[r2SCAN meta-GGA] HfTi₂N₂(010) slab (space group Immm), thickness t = 6.1 Å: DOS near E_F (about ±0.2 eV) = 0.459 states/eV per atom
[r2SCAN+D3(BJ)-ATM+SOC] MgZr₂Sn(100) slab (space group I4/mmm), thickness t = 6.5 Å: DOS near E_F (about ±0.2 eV) = 0.832 states/eV per atom
[r2SCAN+SOC] RuB (space group Immm), (100) surface, 4.3 Å film: DOS near E_F (about ±0.2 eV) = 0.591 states/eV per atom
[DFT-LDA] LaCoBN(100) slab (space group P4/nmm), thickness t = 5.5 Å: DOS near E_F (about ±0.2 eV) = 0.479 states/eV per atom
[HSE06 hybrid DFT] Sc₅SiTe₄(100) slab (space group I4/m), thickness t = 9.1 Å: DOS near E_F (about ±0.2 eV) = 0.447 states/eV per atom
[DFT (PBEsol)] TiCoSn(112̄0) slab (space group P6₃/mmc), thickness t = 8.8 Å: DOS near E_F (about ±0.2 eV) = 1.110 states/eV per atom
[r2SCAN meta-GGA] Bi₂Pd(110) slab (space group Fm3̄m), thickness t = 14.3 Å (remark: doubtful): DOS near E_F (about ±0.2 eV) = 0.521 states/eV per atom
[DFT (PBEsol)] Zr₃Ti₃SiAs₂ (space group P6̄2m): DOS near E_F (about ±0.2 eV) = 0.405 states/eV per atom, G_VRH = 89.78 GPa, E_Hill = 224.5 GPa, single-crystal elastic constant C11 = 263.4 GPa, single-crystal elastic constant C12 = 94.66 GPa, single-crystal elastic constant C13 = 98.45 GPa
[optB88-vdW] V3B3C (space group Cmcm), (001) surface, 5.9 Å film: DOS near E_F (about ±0.2 eV) = 0.551 states/eV per atom
[DFT (PBEsol)] NaMoF₆ (space group Fm3̄m): DOS near E_F (about ±0.2 eV) = 0.982 states/eV per atom, spin polarization around the Fermi energy = 100 %, maximum site-projected spin moment = 0.598 Bohr magnetons
[DFT-LDA] Pt₃Ag₂(001) slab (space group I4/mmm), thickness t = 10.1 Å: DOS near E_F (about ±0.2 eV) = 1.242 states/eV per atom
[DFT (PBEsol)] Ta8Sn (space group I4/mmm), (110) surface, 13.9 Å film: DOS near E_F (about ±0.2 eV) = 1.077 states/eV per atom
[r2SCAN meta-GGA] La2NiGa6 (space group Fm-3m), (111) surface, 15.3 Å film: DOS near E_F (about ±0.2 eV) = 0.367 states/eV per atom
[DFT (PBEsol)] Nb₄VSn₂(0001) slab (space group R3̄m), thickness t = 13.1 Å: DOS near E_F (about ±0.2 eV) = 0.771 states/eV per atom, maximum site-projected spin moment = 0.000 Bohr magnetons
[HSE06 hybrid DFT] CaPt₂GaSi(100) slab (space group P4/nmm), thickness t = 6.2 Å: DOS near E_F (about ±0.2 eV) = 0.328 states/eV per atom
[r2SCAN meta-GGA] ordered LaIn₀.₅Ga₀.₅(110) slab (space group P4/mmm), thickness t = 8.0 Å: DOS near E_F (about ±0.2 eV) = 1.021 states/eV per atom
[DFT (PBEsol)] Zr3Ir2NiZnAl2 (space group Amm2), (010) surface, 6.1 Å film: DOS near E_F (about ±0.2 eV) = 0.799 states/eV per atom
[DFT (PBEsol)] TiRh5Zn2 (space group I4/mmm), (100) surface, 9.8 Å film: DOS near E_F (about ±0.2 eV) = 0.790 states/eV per atom
[r2SCAN+rVV10] CaIrNiP₂(100) slab (space group I4̄m2), thickness t = 5.9 Å: DOS near E_F (about ±0.2 eV) = 0.491 states/eV per atom
[DFT (PBEsol)] YGe (space group Pnma): DOS near E_F (about ±0.2 eV) = 0.461 states/eV per atom
[r2SCAN+rVV10] LaScNi₂Ga₂ (space group P3̄m1): DOS near E_F (about ±0.2 eV) = 0.807 states/eV per atom
[r2SCAN meta-GGA] Mg₂BiN(112̄0) slab (space group R3̄m), thickness t = 9.9 Å: DOS near E_F (about ±0.2 eV) = 0.340 states/eV per atom
[HSE06 hybrid DFT] MnBiO₄, (110)-cut slab, ≈8-Å-thick layer with the outermost O substituted by S, indices in the ordered crystal's lattice basis: DOS near E_F (about ±0.2 eV) = 0.177 states/eV per atom, spin polarization around the Fermi energy = 100 %, maximum site-projected spin moment = 2.419 Bohr magnetons
[r2SCAN meta-GGA] Zr₅Ti₄Ir₄(110) slab (space group I4/m), thickness t = 22.4 Å: DOS near E_F (about ±0.2 eV) = 0.876 states/eV per atom